Task: estimate the PBEsol result for Sc6In3P2N [C2/m].
Answer: calculated energy band gap 0.00 eV